MgTi2O4 (R3m)
functional: r²SCAN+DMFT at 600 K, paramagnetic
largest DMFT instantaneous local moment m_inst along the spin quantisation axis: 1.34 μB
maximum single-axis long-lived local moment of the paramagnetic phase from DMFT: 0.49 μB
charge gap of the paramagnetic DMFT solution: 0.0 eV

Ca3Mn3N5 (calcium manganese nitride) (#2)
functional: PBEsol+DMFT at 600 K, paramagnetic
largest DMFT instantaneous local moment m_inst along the spin quantisation axis: 4.21 μB
maximum single-axis long-lived local moment of the paramagnetic phase from DMFT: 4.09 μB
charge gap of the paramagnetic DMFT solution: 0.0 eV

1T-Li2NiO2
functional: r²SCAN+DMFT at 600 K, paramagnetic
largest DMFT instantaneous local moment m_inst along the spin quantisation axis: 1.92 μB
maximum single-axis long-lived local moment of the paramagnetic phase from DMFT: 1.89 μB
paramagnetic bandgap Eg calculated with DMFT: 6.18 eV

Ba3Mn2O8 (R-3m)
functional: PBEsol+DMFT at 600 K, paramagnetic
largest DMFT instantaneous local moment m_inst along the spin quantisation axis: 2.31 μB
maximum single-axis long-lived local moment of the paramagnetic phase from DMFT: 1.83 μB

CsSmMnSe3 (cesium samarium manganese selenide) (#63)
functional: r²SCAN+DMFT at 600 K, paramagnetic
remark: 4f moments left out; 4f levels left out
largest DMFT instantaneous local moment m_inst along the spin quantisation axis: 4.76 μB
maximum single-axis long-lived local moment of the paramagnetic phase from DMFT: 4.73 μB
paramagnetic bandgap Eg calculated with DMFT: 2.63 eV

cubic SrVO3 (#221)
functional: r²SCAN+DMFT at 600 K, paramagnetic
largest DMFT instantaneous local moment m_inst along the spin quantisation axis: 1.56 μB
maximum single-axis long-lived local moment of the paramagnetic phase from DMFT: 0.39 μB
paramagnetic bandgap Eg calculated with DMFT: 0.0 eV

Sr4Ru2O9 (strontium ruthenium oxide) (#150)
functional: r²SCAN+DMFT at 600 K, paramagnetic
largest DMFT instantaneous local moment m_inst along the spin quantisation axis: 2.60 μB
maximum single-axis long-lived local moment of the paramagnetic phase from DMFT: 2.26 μB

FeAlO3 (iron aluminum oxide) (#148)
functional: PBEsol+DMFT at 600 K, paramagnetic
largest DMFT instantaneous local moment m_inst along the spin quantisation axis: 4.76 μB
maximum single-axis long-lived local moment of the paramagnetic phase from DMFT: 4.73 μB
paramagnetic bandgap Eg calculated with DMFT: 4.55 eV

Cs2V3O8 (cesium vanadium oxide) (#100)
functional: r²SCAN+DMFT at 600 K, paramagnetic
largest DMFT instantaneous local moment m_inst along the spin quantisation axis: 1.60 μB
maximum single-axis long-lived local moment of the paramagnetic phase from DMFT: 0.95 μB
paramagnetic bandgap Eg calculated with DMFT: 1.25 eV

MgMo2O4 (Fd-3m)
functional: PBEsol+DMFT at 600 K, paramagnetic
largest DMFT instantaneous local moment m_inst along the spin quantisation axis: 2.07 μB
maximum single-axis long-lived local moment of the paramagnetic phase from DMFT: 1.22 μB
paramagnetic bandgap Eg calculated with DMFT: 0.0 eV

V4O9 (vanadium oxide) (#62)
functional: PBEsol+DMFT at 600 K, paramagnetic
largest DMFT instantaneous local moment m_inst along the spin quantisation axis: 1.62 μB
maximum single-axis long-lived local moment of the paramagnetic phase from DMFT: 0.93 μB
paramagnetic bandgap Eg calculated with DMFT: 0.0 eV

BiRu2O6 (P-31m)
functional: PBEsol+DMFT at 600 K, paramagnetic
largest DMFT instantaneous local moment m_inst along the spin quantisation axis: 2.17 μB
maximum single-axis long-lived local moment of the paramagnetic phase from DMFT: 1.70 μB
charge gap of the paramagnetic DMFT solution: 0.0 eV

rhombohedral perovskite PrNiO3
functional: r²SCAN+DMFT at 600 K, paramagnetic
remark: 4f moments left out; 4f levels left out
largest DMFT instantaneous local moment m_inst along the spin quantisation axis: 1.34 μB
maximum single-axis long-lived local moment of the paramagnetic phase from DMFT: 0.55 μB
paramagnetic bandgap Eg calculated with DMFT: 0.0 eV

MgCoGe2O6 (#15)
functional: PBEsol+DMFT at 600 K, paramagnetic
largest DMFT instantaneous local moment m_inst along the spin quantisation axis: 2.90 μB
maximum single-axis long-lived local moment of the paramagnetic phase from DMFT: 2.87 μB
paramagnetic bandgap Eg calculated with DMFT: 2.5 eV

Ba2Ru3O10 (barium ruthenium oxide) (#12)
functional: r²SCAN+DMFT at 600 K, paramagnetic
largest DMFT instantaneous local moment m_inst along the spin quantisation axis: 1.80 μB
maximum single-axis long-lived local moment of the paramagnetic phase from DMFT: 0.75 μB
charge gap of the paramagnetic DMFT solution: 0.0 eV

Ca3Co2O7 (calcium cobalt oxide) (#36)
functional: PBEsol+DMFT at 600 K, paramagnetic
largest DMFT instantaneous local moment m_inst along the spin quantisation axis: 1.63 μB
maximum single-axis long-lived local moment of the paramagnetic phase from DMFT: 1.04 μB
paramagnetic bandgap Eg calculated with DMFT: 0.0 eV

SrV3O7 (strontium vanadium oxide) (#59)
functional: r²SCAN+DMFT at 600 K, paramagnetic
largest DMFT instantaneous local moment m_inst along the spin quantisation axis: 1.58 μB
maximum single-axis long-lived local moment of the paramagnetic phase from DMFT: 1.00 μB
paramagnetic bandgap Eg calculated with DMFT: 1.42 eV

V2WO6 (P42/mnm)
functional: PBEsol+DMFT at 600 K, paramagnetic
largest DMFT instantaneous local moment m_inst along the spin quantisation axis: 2.15 μB
maximum single-axis long-lived local moment of the paramagnetic phase from DMFT: 1.90 μB
paramagnetic bandgap Eg calculated with DMFT: 0.7 eV

rock-salt MnN (#225)
functional: PBEsol+DMFT at 600 K, paramagnetic
largest DMFT instantaneous local moment m_inst along the spin quantisation axis: 3.89 μB
maximum single-axis long-lived local moment of the paramagnetic phase from DMFT: 3.71 μB
charge gap of the paramagnetic DMFT solution: 0.0 eV

Na2Cu5Si4O14 (P-1)
functional: PBEsol+DMFT at 600 K, paramagnetic
largest DMFT instantaneous local moment m_inst along the spin quantisation axis: 0.95 μB
maximum single-axis long-lived local moment of the paramagnetic phase from DMFT: 0.88 μB

Cs2MnS2 (cesium manganese sulfide) (#72)
functional: r²SCAN+DMFT at 600 K, paramagnetic
largest DMFT instantaneous local moment m_inst along the spin quantisation axis: 4.74 μB
maximum single-axis long-lived local moment of the paramagnetic phase from DMFT: 4.71 μB
paramagnetic bandgap Eg calculated with DMFT: 3.02 eV

Sr2NiIrO6 (strontium nickel iridium oxide) (#87)
functional: PBEsol+DMFT at 600 K, paramagnetic
largest DMFT instantaneous local moment m_inst along the spin quantisation axis: 1.83 μB
maximum single-axis long-lived local moment of the paramagnetic phase from DMFT: 1.75 μB
charge gap of the paramagnetic DMFT solution: 0.0 eV

NiSO4 (Cmcm)
functional: PBEsol+DMFT at 600 K, paramagnetic
largest DMFT instantaneous local moment m_inst along the spin quantisation axis: 1.92 μB
maximum single-axis long-lived local moment of the paramagnetic phase from DMFT: 1.89 μB
paramagnetic bandgap Eg calculated with DMFT: 6.1 eV

Cs6Ni5F16 (Cmce)
functional: r²SCAN+DMFT at 600 K, paramagnetic
largest DMFT instantaneous local moment m_inst along the spin quantisation axis: 1.95 μB
maximum single-axis long-lived local moment of the paramagnetic phase from DMFT: 1.94 μB
paramagnetic bandgap Eg calculated with DMFT: 7.95 eV